Calculated properties

Crystal & Symmetry & Case & Functional & Remark & Result \\
\hline
Cu2ZnSiTe4 & I-4 & - & r2SCAN+rVV10 & - & shear modulus 28 GPa; Young's modulus 73 GPa \\
orthorhombic Sc$_{2}$Ra$_{2}$O$_{5}$ & Pbam & - & DD-RSH-CAM with spin-orbit coupling & - & calculated band gap 5.21 eV \\
orthorhombic Pb$_{3}$CaSe$_{4}$ & Cmmm & (110) face & r2SCAN+rVV10 & - & surface energy 0.51 J/m² \\
SrSmGa3O7 & Cmm2 & - & DFT-HSE06 & 4f levels left out & calculated least direct gap 4.98 eV \\
monoclinic SnMn$_{2}$CaO$_{6}$ & P2$_{1}$ & - & r2SCAN+U & the magnetic order is undecided & magnetic moment 0.80 μB per atom \\
orthorhombic Ta$_{2}$Ba$_{2}$O$_{7}$ & Cmcm & carriers: electrons & DFT-HSE06 & - & least vertical distance from the electrons' band to the next, near its edge, in HSE06 without spin-orbit coupling, up to 5 eV 0.03 eV \\
pyrite-type CdSe$_{2}$ & - & - & r2SCAN+rVV10 & - & lattice thermal conductivity along a at 300 K by the Boltzmann equation in r2SCAN 1.70 W/(m K); lattice thermal conductivity along b at 300 K by the Boltzmann equation in r2SCAN 1.70 W/(m K); lattice thermal conductivity along c at 300 K by the Boltzmann equation in r2SCAN 1.70 W/(m K); free path beyond which half of the heat is carried at 300 K by the Boltzmann equation in r2SCAN 24.7 nm; mean lattice thermal conductivity with one isotope of each element at 300 K by the Boltzmann equation in r2SCAN 1.71 W/(m K); share of the heat-carrying phonons' scattering that is by four-phonon collisions at 300 K by the Boltzmann equation in r2SCAN 11.5 % \\
cubic CoFe & Fd$\bar{3}$m & - & r2SCAN, quasi-harmonic to first order & - & mean linear thermal expansion at 300 K by r2SCAN 8.74 10⁻⁶/K; mean linear thermal expansion from 300 to 1000 K by r2SCAN 9.3 10⁻⁶/K; mean Grüneisen parameter at 300 K by r2SCAN 1.52; thermal pressure coefficient at 300 K by r2SCAN 5.09 MPa/K \\
orthorhombic GaLiTeS & Pna2$_{1}$ & temperature: 300 & DFT-r2SCAN & - & lattice thermal conductivity in its best direction at 300 K by the Boltzmann equation in r2SCAN 6.31 W/(m K); mean lattice thermal conductivity with one isotope of each element at 300 K by the Boltzmann equation in r2SCAN 5.49 W/(m K); share of the heat-carrying phonons' scattering that is by four-phonon collisions at 300 K by the Boltzmann equation in r2SCAN 10.2 %; free path beyond which half of the heat is carried at 300 K by the Boltzmann equation in r2SCAN 131.9 nm; lattice thermal conductivity along a at 300 K by the Boltzmann equation in r2SCAN 4.95 W/(m K); lattice thermal conductivity along b at 300 K by the Boltzmann equation in r2SCAN 4.88 W/(m K) \\
monoclinic HgAgS & C2/m & - & DFT-HSE06 & - & calculated band gap 2.29 eV \\
tetragonal GaInBeSe$_{4}$ & I$\bar{4}$ & - & r2SCAN+rVV10 & - & volume 23.6 Å³ per atom \\
tetragonal Pd$_{14}$Ag$_{2}$Te$_{9}$ & I4/m & - & DFT-r2SCAN & - & shear modulus 35 GPa; Young's modulus 94 GPa \\
orthorhombic Ga$_{4}$Mg$_{4}$Sm$_{3}$ & Immm & - & DFT-r2SCAN & - & bulk modulus 61 GPa \\
tetragonal AlTh$_{2}$H$_{4}$ & I4/mcm & - & DFT-r2SCAN & - & width of the hyperbolic range of photon energy 0.00 eV; chroma C* 6; lightness L* 81.1; redness a* -2; yellowness b* 6; least plasma energy over polarisations 2.96 eV \\
tetragonal Pd$_{4}$Cr & I4/m & - & DFT-r2SCAN & - & density 10.75 g/cm³; energy above competing phases 11 meV/atom; cohesive energy 4.10 eV/atom; states at Fermi level 1.00 per eV per atom \\
tetragonal Rh$_{3}$Mg$_{2}$Sc & P4/mmm & spin-orbit: if heavy & phonons alone in r2SCAN, at 300 K & - & phonon-limited resistivity at 300 K in r2SCAN, with any correction for spin-orbit coupling 4.42 μΩ cm; mean free path of electrons at 300 K in r2SCAN, with any correction for spin-orbit coupling 23.9 nm \\